Computed values

With RPBE//rev-vdW-DF2, we obtain for the reaction N2O* → NO* + N* on Ru(0001) precovered with 0.6 cymene per nm² (1.59 nm² cell, cymene: p-cymene) (remark: the clean surface's value is doubtful; the clean surface's cell may differ in width) a change in transition-state energy from the clean surface, with both energies relative to the gas of -0.03 eV.
With RPBE//rev-vdW-DF2, we obtain for the reaction Mo((CH3)3CN)2Cl2* → Mo((CH3)3CN)2Cl* + Cl* on Mo(110) precovered with 2.3 (CH3)3CN per nm² (slab area 1.75 × 10⁻¹⁴ cm² per cell) (remark: the saddle has no imaginary mode on a rigid slab; the clean surface's value is doubtful; the top lies below the separated reactants or products) a change in transition-state energy from the clean surface, with both energies relative to the gas of 3.37 eV.